Computed values

compound; space group; case; theory; result
In₂NAs; P3m1; C(N) defect, 1 out of 9; GGA-PBEsol; "cell length a 3.841 Å; c lattice constant 6.628 Å; average distance from the impurity site to the 4 nearest atoms 2.233 Å; per-atom volume change ΔV/V0 -0.239 %"
Mg3Zn2O5; Immm; (001) surface, 15.1 Å film; GGA-PBE; surface formation energy 1.5 J/m2
TiGeSi; C2/c; (001) facet, 6.5 Å slab; DFT-LDA; vacuum work function 4.1 eV
Hf₂ZrTi₃H₆; Pm; -; GGA-PBEsol; average DOS within approximately ±0.4 eV of the Fermi level 0.599 states/eV per atom